ordered Hf0.4Ti0.6N in R-3m, rhombohedral, C substitutional on N (next to 6 Hf), 6.67% C-doped | optB86b-vdW | density of states N(E) averaged over approximately EF ± 0.4 eV 0.389 states/eV per atom